With DFT (PBEsol), we obtain for randomly distributed Cr vacancies in cubic Cr3Si (Pm-3n) (6.2 per 100 lattice sites, i.e. 8% of the Cr sublattice, ferromagnetic initialization) (remark: from only one cell) a magnetic moment magnitude averaged over atoms of 0.01 μB and a maximum magnitude of the on-site magnetic moment of 0.27 μB. Calculations on randomly distributed O interstitials in cubic Ni3Al (Pm-3m) (defect-to-lattice-site ratio 12.0:100, initial spin moments aligned parallel) with LDA on PBEsol geometries (remark: any ferromagnetism of this host is weak, and may not be real) yield a magnetic moment magnitude averaged over atoms of 0.02 μB and a maximum magnitude of the on-site magnetic moment of 0.26 μB. With DFT (PBEsol), we obtain for randomly distributed C interstitials in cubic CoSi (P213) (defect-to-lattice-site ratio 3.1:100, initial spin moments aligned parallel) (remark: the interstitials may not be on their most stable site) a magnetic moment magnitude averaged over atoms of 0.00 μB and a maximum magnitude of the on-site magnetic moment of 0.00 μB.